When a neutral Nb-on-Ta antisite in TaNb4N5 (P-6m2) (40-atom cell, from the pure elements) is calculated with PET-MAD-S 1.6 (machine-learned potential), the energy of formation is 0.0 eV.
When a neutral H interstitial in ZnCd3Te4 (P-43m) (32-atom cell, from the pure elements) is calculated with r2SCAN+SOC (remark: doubtful: it includes the strain energy of another functional's geometry), the energy of formation is 2.5 eV.
When neutral V_N (next to 5 Ti and 1 Zr) in ZrTi₂N₃ (I4/mmm) (30 atoms per supercell, pure elements as reference) is calculated with r2SCAN meta-GGA, the energy of formation is 3.3 eV.
When neutral Te_Sb (site 2 of 2) in a sheet of GST124 (28 atoms per supercell, pure elements as reference) is calculated with SevenNet-0 (machine-learned potential), the energy of formation is 0.4 eV.
When neutral Sᵢ in WSSe (P6̄m2) (36 atoms per supercell, pure elements as reference) is calculated with PET-OMat-S+D3(BJ) (machine-learned potential), the energy of formation is 1.5 eV.
We ran PET-OMAD-S+D3(BJ) (machine-learned potential) on a neutral Se interstitial in Sn2GeSSe5 (P1) (36-atom cell, from the pure elements) and found that its energy of formation is 0.7 eV.
We ran PET-OMat-S (machine-learned potential) on neutral V_B (site 3 of 3) in GaB₅As₆ (Pmm2) (24 atoms per supercell, pure elements as reference) and found that its energy of formation is 1.8 eV.
When neutral V_Al in Ga₂AlSb₃ (P3m1) (24 atoms per supercell, pure elements as reference) is calculated with r2SCAN meta-GGA, the energy of formation is 2.5 eV.
We ran r2SCAN+D4 on neutral V_Sb in BiSbTe₃ (R3m) (35 atoms per supercell, pure elements as reference) (remark: doubtful: it includes the strain energy of another functional's geometry) and found that its energy of formation is 1.5 eV.
We ran GGA-PBE on neutral V_O in alpha-quartz germanium dioxide (P3₁21) (27-atom supercell, Ge-rich conditions) (remark: doubtful: it includes the strain energy of another functional's geometry) and found that its energy of formation is 0.4 eV.
When neutral Gaᵢ in InGa₃N₄ (P6₃mc) (48 atoms per supercell, pure elements as reference) is calculated with GGA-PBEsol, the energy of formation is 6.4 eV.
We ran MACE-MPA-0 (machine-learned potential) on a neutral Ti vacancy in cubic SrTiO3 (Pm-3m) (35-atom cell, from the pure elements) and found that its energy of formation is 14.3 eV.
We ran rev-vdW-DF2 on a neutral Li interstitial in GeSiO4 (P21) (24-atom cell, from the pure elements) (remark: doubtful: it includes the strain energy of another functional's geometry) and found that its energy of formation is -0.8 eV.
When neutral Bᵢ in delta3-molybdenum mononitride (32-atom supercell, N-rich conditions) is calculated with SevenNet-0 (machine-learned potential), the energy of formation is 2.2 eV.
We ran PBE+D3 on neutral P_Al (next to 3 As and 1 P) in Al₃PAs₂ (P3m1) (+1.2% equibiaxial strain in (0001) ∥ cubic {111}, supercell size: 24 atoms, pure elemental reservoirs) (remark: doubtful: it includes the strain energy of another functional's geometry) and found that its energy of formation is 2.5 eV.
We ran MACE-MPA-0 (machine-learned potential) on neutral V_C (next to 6 Ta) in ZrTa₄C₅ (C2/m) (30 atoms per supercell, pure elements as reference) and found that its energy of formation is 0.7 eV.
When neutral V_Al (site 4 of 5) in GaAl₅N₆ (Cm) (36 atoms per supercell, pure elements as reference) is calculated with GGA-PBE, the energy of formation is 9.0 eV.
We ran PET-OMat-S (machine-learned potential) on neutral P_In (next to 2 As, 2 P and 2 Sb) in In₄PAs₂Sb (Cmmm) (32 atoms per supercell, pure elements as reference) and found that its energy of formation is 0.3 eV.
When a neutral Al-on-Ga antisite in Ag2AlGaS4 (I-4) (32-atom cell, from the pure elements) is calculated with MACE-MPA-0 (machine-learned potential), the energy of formation is -1.0 eV.
We ran GGA-PBEsol on neutral V_O (site 5 of 10) in kyanite (Al₂SiO₅) (32 atoms per supercell, pure elements as reference) and found that its energy of formation is 6.9 eV.
When a neutral Se vacancy (next to 3 Ga) in InGaSSe (P3m1) (32-atom cell, from the pure elements) is calculated with r2SCAN+D3(BJ)-ATM, the energy of formation is 3.3 eV.
When a neutral S vacancy (site 2 of 2) in Cd3ZnS3Se (Ima2) (32-atom cell, from the pure elements) is calculated with DFT-LDA (remark: doubtful: it includes the strain energy of another functional's geometry), the energy of formation is 3.0 eV.
When neutral V_Ge (next to 3 Ge and 1 Si) in Ge₃Si₁₃ (Cm) (32-atom supercell, Ge-rich conditions) is calculated with GGA-PBEsol, the energy of formation is 2.5 eV.
We ran SevenNet-l3i5 (machine-learned potential) on neutral V_Cu (site 2 of 4) in AuCu₂I₃ (P3m1) (36 atoms per supercell, pure elements as reference) and found that its energy of formation is -0.3 eV.
We ran GGA-PBE on neutral Ti_V (6-fold site) in TiV₃O₈ (Cm) (36 atoms per supercell, pure elements as reference) and found that its energy of formation is -1.9 eV.
When neutral V_O in K₂TaNbO₆ (Fm3̄m) (30 atoms per supercell, pure elements as reference) is calculated with GGA-PBE, the energy of formation is 5.6 eV.
When a neutral Sb vacancy in Li3Sb (Fm-3m) (32-atom cell, Li-rich) is calculated with SevenNet-0 (machine-learned potential), the energy of formation is 0.0 eV.
When neutral V_Mo in 2H-molybdenum disulfide (P6₃/mmc) (24-atom supercell, Mo-rich conditions) is calculated with PBE+D3(BJ), the energy of formation is 6.9 eV.
When neutral V_Li in stage-1 LiC₆ (42-atom supercell, Li-rich conditions) is calculated with r2SCAN meta-GGA, the energy of formation is 0.3 eV.
We ran GGA-PBE on neutral V_N (site 1 of 3) in In₂Al₃N₅ (R3̄m) (40 atoms per supercell, pure elements as reference) and found that its energy of formation is 2.6 eV.
We ran revPBE on neutral Gaᵢ in In₅GaP₆ (P3m1) (36 atoms per supercell, pure elements as reference) (remark: doubtful: it includes the strain energy of another functional's geometry) and found that its energy of formation is 2.4 eV.
When neutral V_Sb in In₃As₂Sb (P3m1) (24 atoms per supercell, pure elements as reference) is calculated with PET-OMat-S (machine-learned potential), the energy of formation is 1.7 eV.